Simulation summary

## rhombohedral Al2CS (space group R3m, rhombohedral), neutral antisite sulfur on the carbon sublattice (S_C), cell size N_atoms = 28
DFT-LDA results
net spin moment of the cell: 0.000 μB
largest spin moment on one atom: 0.000 μB

## monoclinic Ta3NbO10 (space group Pm, monoclinic), nitrogen dopant on an oxygen site (N_O) (site 8 of 10), x_N = 5%
DFT-LDA results
net spin moment of the cell: 1 μB
largest spin moment on one atom: 0.650 μB

## trigonal HfSiC2 (space group P3m1, trigonal), gallium dopant on a silicon site (Ga_Si) (site 3 of 3), 1 out of 9
GGA-PBE results
remark: doubtful
net spin moment of the cell: 0.414 μB
largest spin moment on one atom: 0.020 μB

## orthorhombic GeSiO4 (space group C2221, orthorhombic), indium dopant on a germanium site (In_Ge), 1 out of 4
r2SCAN meta-GGA results
net spin moment of the cell: 1 μB
largest spin moment on one atom: 0.184 μB

## trigonal ZrSnS4 (space group P-3m1, trigonal), arsenic dopant on a sulfur site (As_S) (site 2 of 4), 1 out of 24
optB88-vdW results
remark: doubtful: the moment doesn't fit the electron count, so bands are partly filled on this k-mesh
net spin moment of the cell: 0.782 μB
largest spin moment on one atom: 0.289 μB

## trigonal IrPt2Cu3 (space group P3m1, trigonal), gallium dopant on a platinum site (Ga_Pt) (next to 6 Cu and 6 Pt), x_Ga = 12.5%
DFT-LDA results
remark: doubtful
net spin moment of the cell: 0.001 μB

## SnS2, arsenic dopant on a sulfur site (As_S) in a sheet, 1 out of 24
GGA-PBE results
net spin moment of the cell: 1 μB
largest spin moment on one atom: 0.169 μB

## orthorhombic LiSi2N3 (space group Cmc21, orthorhombic), neutral hydrogen in an interstitial position (H_i), cell size N_atoms = 36
DFT-LDA results
net spin moment of the cell: 1 μB
largest spin moment on one atom: 0.081 μB

## rhombohedral GaAl2B2N5 (space group R3m, rhombohedral), carbon dopant on a nitrogen site (C_N) (site 3 of 5), x_C = 6.67%
vdW-DF-cx results
remark: doubtful
net spin moment of the cell: 0.999 μB

## trigonal In3As2Sb (space group P3m1, trigonal), tin dopant on an antimony site (Sn_Sb), 1 out of 4
r2SCAN meta-GGA results
remark: doubtful: the moment doesn't fit the electron count, so bands are partly filled on this k-mesh
net spin moment of the cell: 0.666 μB
largest spin moment on one atom: 0.140 μB

## orthorhombic GaAl3N4 (space group Pmc21, orthorhombic), neutral nitrogen monovacancy (V_N) (site 1 of 4), cell size N_atoms = 32
GGA-PBE results
remark: doubtful
net spin moment of the cell: 0.431 μB
largest spin moment on one atom: 0.058 μB

## alpha-Si3N4, sulfur dopant on a nitrogen site (S_N) (site 1 of 4), 1 out of 16
revPBE results
net spin moment of the cell: 0.998 μB
largest spin moment on one atom: 0.131 μB